- δ′-dititanium nitride: r²SCAN absorption cross section per particle volume (C_abs/V) for a small sphere immersed in water, 400 to 700 nm 16 μm²/μm³, absorption cross section per particle volume (C_abs/V) for a small sphere immersed in water, 700 to 1350 nm 4.7 μm²/μm³
- Ag1 Fe1 Zn6 in P4/mmm: r²SCAN E_form 0.0 eV per atom
- Al1 Cr1 Fe1 Ti1 in F4̄3m: r²SCAN E_form -0.3 eV per atom
- As2 La4 Se1 Te1 in P2/m: r2SCAN+rVV10 occupied Se 4p band centre relative to E_F -4.06 eV